{"compound": "atomic O adsorbed on Ru(0001) precovered with 1.3 dmpd per nm²", "system": "1.59 nm² cell, dmpd: 2,4-dimethylpentadienyl", "method": "r2SCAN+rVV10//rev-vdW-DF2", "remark": "the same calculation in rev-vdW-DF2 missed its lab check on clean surfaces", "E_f (vs. H2O(g), H2(g)) [eV]": -0.67}
{"compound": "gas-phase reaction HfCp2Cl2 + HOSiH2OSiH2OH → Hf(OSiH2OSiH2OH)CpCl2 + CpH", "system": "second reactant: a molecular model of a pair of neighbouring silanols; surface modeled: silica", "method": "ωB97X-D3(BJ)", "d(Hf-C) for the reacting bond of reactant 1 [angstrom]": 2.48, "Mayer bond index for the Hf-C bond that reacts in the first reactant": 1.80, "q_Hirshfeld(Hf) in the first reactant [e]": 0.51, "separation between the H and O atoms of the second reactant's reacting bond [angstrom]": 0.97, "Mayer bond index for the H-O bond that reacts in the second reactant": 0.93}